According to r²SCAN+D4, Cu3AgAl4O8 (R-3m) has a hole mass (harmonic mean over directions) of 1.050 m_e, a highest zone-centre vibration of the computed cell of 765.6 cm⁻¹ and an energy of mixing from CuAlO2 and AgAlO2 in the R-3m structure of 13.23 meV/atom.
At the HSE06 level, Na3Ba3SbBi2 (P-62m) shows a hole mass (harmonic mean over directions) of 0.224 m_e.
At the rVV10 level, CdI2-type SiS2 (P-3m1) (remark: doubtful: two programs disagree under rVV10) shows a hole mass (harmonic mean over directions) of 1.113 m_e.
At the PBEsol+D3 level, Li$_{2}$RbCsBr$_{4}$ (No. 44) (remark: doubtful) shows a hole mass (harmonic mean over directions) of 1.091 m_e.
At the r²SCAN level, Si$_{2}$OSe$_{3}$ (No. 12) shows a hole mass (harmonic mean over directions) of 1.852 m_e.
According to optB88-vdW, SrCdAsI (R-3m) has a hole mass (harmonic mean over directions) of 0.288 m_e.
At the r²SCAN level, Sn2S3Se (Cm) (remark: doubtful) shows a hole mass (harmonic mean over directions) of 0.598 m_e.
According to mTASK, Ga$_{2}$MgSe$_{2}$Te$_{2}$ (No. 5) has a hole mass (harmonic mean over directions) of 0.413 m_e.